crystal & symmetry & system & functional & remark & result \\
\hline
Sb2STe2 & R-3m & - & r2SCAN+D3(BJ) & doubtful: the gap is so narrow that the bands may be inverted & reciprocal of the direction-averaged inverse hole effective mass 0.104 m_0 \\
YbCuSb & Cmc21 & substitutional arsenic on the antimony site (AsSb), site fraction 1/8 & BEEF-vdW & doubtful: the cells may differ in a second way, such as a distortion that only some of them made, so their differences needn't come from the stated change & D(E) averaged from about 0.4 eV below to about 0.4 eV above EF 0.084 states/eV per atom \\
Hf3Mn2Fe & P4/mmm & (1 1 0) slab, 8.8 Å slab & WC & doubtful: it includes the strain energy of another functional's geometry & surface energy σ 2.44 J m⁻² \\
Pt5Ni & Cmmm & (0 1 0) slab, 17.4 Å slab & rMS-RPBEl & doubtful: it includes the strain energy of another functional's geometry & surface energy σ 1.89 J m⁻² \\